DFT results

copper thiophosphate (space group #121)
functional: PBEsol
bulk modulus: 95 GPa

silver indium telluride (space group #160)
functional: PBEsol
bulk modulus: 43 GPa
measured: AgInTe2 (chalcopyrite, I-42d): bulk modulus 29.6 GPa

Ag1 Cd1 H6 Rh1 (space group #216)
functional: PBEsol
bulk modulus: 83 GPa

MgZrAuPd (space group F-43m)
functional: PBEsol+SOC
bulk modulus: 134 GPa

pyrite-type silicon diarsenide (space group #205)
functional: PET-OMAD-S (machine-learned potential)
bulk modulus: 86 GPa

ordered Al<sub>0.75</sub>In<sub>0.25</sub>P<sub>0.75</sub>Sb<sub>0.25</sub> (space group #25)
functional: PBEsol
bulk modulus: 72 GPa

Ag1 Zr5 (space group #123)
functional: PET-MAD-S 1.6 (machine-learned potential)
bulk modulus: 80 GPa

Ge2 Ti2 V1 Zr1 (space group #99)
functional: PET-OMat-S (machine-learned potential)
bulk modulus: 122 GPa

La3 Mg1 Y2 (space group #123)
functional: MACE-MPA-0 (machine-learned potential)
bulk modulus: 32 GPa

Pt2Cu3Ag3 (space group Fmmm)
functional: EAM (force field)
bulk modulus: 137 GPa

Mg2CdSnS4 (space group R3m)
functional: PBEsol
bulk modulus: 75 GPa

Co1 La1 Ni1 P2 (space group #119)
functional: PBEsol
bulk modulus: 116 GPa

W2Ni (space group Cmmm)
functional: MACE-MPA-0 (machine-learned potential)
bulk modulus: 280 GPa

B3 C1 Fe4 Y4 (space group #107)
functional: PBEsol
remark: doubtful: it relaxed to a cell whose proportions differ from the given one's by over 8%
bulk modulus: 74 GPa

Ag1 Au1 Hg1 Se1 Si1 Te3 (space group #1)
functional: PET-OMAD-S (machine-learned potential)
bulk modulus: 29 GPa

ordered Hf<sub>0.5</sub>Ti<sub>0.5</sub>Ge<sub>2</sub> (space group #38)
functional: PBEsol
bulk modulus: 120 GPa

Ag1 Ca1 Ge2 Pt1 (space group #119)
functional: PET-OMAD-S (machine-learned potential)
bulk modulus: 93 GPa

Ga2 Mg1 N4 Sn1 (space group #121)
functional: PBEsol
bulk modulus: 156 GPa

Ag1 Sb1 Te1 (space group #12)
functional: PBEsol
bulk modulus: 40 GPa

Ag1 In2 (space group #225)
functional: PET-OMAD-S (machine-learned potential)
bulk modulus: 57 GPa

At2Cl (space group C2)
functional: LDA
bulk modulus: 15 GPa

Ca1 Ge1 Ni1 Si2 (space group #107)
functional: PET-OMat-S (machine-learned potential)
bulk modulus: 88 GPa

Lu1 Sb2 Te2 Y3 (space group #8)
functional: PET-OMAD-S (machine-learned potential)
bulk modulus: 60 GPa

Hf1 Ni1 Si3 Zr1 (space group #38)
functional: PBEsol
bulk modulus: 133 GPa

As1 La1 O1 Rh1 (space group #129)
functional: MACE-MPA-0 (machine-learned potential)
bulk modulus: 97 GPa

LiZn2GaAl (space group I-4m2)
functional: PET-MAD-S 1.6 (machine-learned potential)
remark: doubtful: the cell is unstable against strain in DFT
bulk modulus: 61 GPa

H1 Rb1 Sn1 (space group #40)
functional: PET-OMAD-S (machine-learned potential)
bulk modulus: 13 GPa

Ag2 La1 Sb2 Zr1 (space group #164)
functional: PBEsol
bulk modulus: 86 GPa

Br2 I2 Pt1 (space group #10)
functional: r2SCAN+D3(BJ)
bulk modulus: 26 GPa

N1 Zn2 (space group #58)
functional: PBEsol
bulk modulus: 125 GPa

In1 S1 Sc1 Se1 (space group #160)
functional: PBEsol
bulk modulus: 45 GPa

Ag1 Al2 Pt2 Ru1 (space group #115)
functional: PBEsol
bulk modulus: 158 GPa